We ran r2SCAN+rVV10 on a loss peak (mostly the Si-O stretch of O bonded to Mg and Si; the lower in wavenumber of 2 such) in the infrared difference spectrum (after less before, reacting groups only, field normal to the surface, 20 cm-1 line width) of the step Mg-O-H* + Hf(NMe2)4 → Mg-O-Hf(NMe2)3* + HNMe2 (earlier: MgCp2 binds at O-H and loses Cp as CpH, then H2O replaces the grafted group's Cp with OH, releasing CpH) on α-cristobalite SiO$_{2}$(101) slab bearing 4.9 single silanols (≡Si-OH) per square nanometer of surface (computational cell 1.6 nm² in area) (remark: such values missed their lab check in r2SCAN+rVV10; other bonds also changed, which the equation doesn't show; the product may have lower forms) and found that its harmonic wavenumber is 1054 cm-1.